B4 magnesium monosulfide was studied in r²SCAN+rVV10, where its hydrostatic piezoelectric coefficient dh equals 1.4 pC/N, its minimum principal converse piezoelectric coefficient d with the field along the polar axis equals -6.2 pC/N, its maximum shear piezoelectric coefficient equals 17.6 pC/N and its maximum thickness-shear mode (TSM) coupling k² equals 10.9 %.
dysprosium oxysulfide in P63/mmc (temperature: 300) was studied in Boltzmann equation in PET-OMat, on a structure that the potential relaxed and DFT didn't, where its relative coherence contribution to the lattice thermal conductivity at room temperature (BTE, machine-learned potential) equals 1.00 %, its proportion of heat-carrying phonon scattering due to 4-phonon interactions at room temperature (Peierls-Boltzmann equation, machine-learning force field) equals 5.0 %, its Λ at κ_cum/κL = 0.5 (MLP-based phonon BTE, 300 K) equals 45.3 nm, its κL along a at room temperature (MLIP, BTE) equals 14.19 W m-1 K-1, its BTE-calculated LTC along the b axis at room temperature using a machine-learning force field (MLFF) equals 14.19 W m-1 K-1 and its κL along c at room temperature (MLIP-BTE) equals 8.11 W m-1 K-1.
BaLaS4Sc2Se2Tl in Cmmm was studied in Boltzmann equation in the hybrid HSE06, where its relative coherence contribution to the lattice thermal conductivity at room temperature (HSE06) equals 27 %, its ratio of maximum to minimum directional lattice thermal conductivity at room temperature from the Boltzmann transport equation with HSE06 equals 2.52, its min. principal κL (300 K, BTE, HSE06) equals 0.53 W m-1 K-1, its mode-averaged phonon linewidth normalized by frequency at room temperature with the HSE06 hybrid functional equals 6.7 % and its average lattice thermal conductivity at room temperature from the Boltzmann transport equation (HSE06) equals 1.06 W m-1 K-1.
Within DFT-r2SCAN, Fe4GaInTa2 in P4/mmm is found to have a highest magnetic moment on any atom of 2.21 μ_B, a μ0M of 0.00 T, a spin polarization ratio at the Fermi energy (absolute value) of 0.00 % and an energy of the lowest non-ferromagnetic order relative to the ferromagnetic state of -165 meV per magnetic atom.
PtTe5 in C2/m was studied in r²SCAN+rVV10, where its width of the photon-energy interval showing hyperbolic behaviour equals 0.00 eV, its chroma equals 8, its L* colour parameter equals 90, its redness (a*) equals -2, its CIELAB b* equals 8 and its minimum plasma energy over polarizations equals 2.72 eV.
Within DFT-r2SCAN, the (11-1) surface of Ba2SrCa2Ge2N6 in C2/c is found to have a VBM depth below vacuum of 2.44 eV.
Within DFT-r2SCAN, a (150) slab of BaSn4 in Cmcm is found to have a work function Φ of 3.36 eV.
Within DFT-r2SCAN, a (100) slab of calcium metatantalate in P42/mnm is found to have a VBM depth below vacuum of 7.79 eV.
C2MnO6Sr in R-3 was studied in r²SCAN+U, where its shear modulus G equals 30 GPa and its Young's modulus equals 81 GPa.
GeIr2PtS4 in Cc (temperature: 300) was studied in Boltzmann equation in PET-MAD, on a structure that the potential relaxed and DFT didn't, where its mean LTC at room temperature (phonon Boltzmann equation, machine-learned force field) equals 12.29 W m-1 K-1, its MLIP-BTE lattice thermal conductivity κL in the best-conducting direction at room temperature equals 13.90 W m-1 K-1, its lattice thermal conductivity along the least conductive direction at room temperature (BTE, machine-learned potential) equals 9.40 W m-1 K-1, its ratio of κL along the most conductive direction to that along the least conductive at room temperature (Boltzmann transport, ML interatomic potential) equals 1.48, its average isotopically pure lattice thermal conductivity at room temperature (BTE, machine-learning potential) equals 12.44 W m-1 K-1 and its average fractional linewidth Γ/ω at room temperature from the phonon BTE with an ML potential equals 0.60 %.
Within DFT-r2SCAN, a (110) slab of SbScSe in P4/nmm is found to have a work function Φ of 3.89 eV.
KLiO in Cmce was studied in DFT-r2SCAN, where its compression modulus equals 40 GPa.